compound	space group	case	theory	result
AlLaCa	#194	-	DFT (r2SCAN)	volume 30 A^3/atom
IrYO4	#14	-	DFT (r2SCAN)	maximum magnetic moment on an individual atom 0.63 μ_B; μ_0M_s 0.00 T; energetic preference for ferromagnetism over the lowest-lying alternative ordering -42 meV per magnetic atom
Al2Mg2Se5	#164	carriers: holes	HSE06 with spin-orbit coupling where it matters, at 300 K	valence-band DOS effective mass m_d* from HSE06 1.18 m0
Sc5Se5S2	#12	-	DFT (r2SCAN)	density 4.44 g cm⁻³; energy relative to competing phases 74 meV atom⁻¹; cohesion energy 5.19 eV/atom; electronic density of states at the Fermi level N(E_F) 0.20 per eV per atom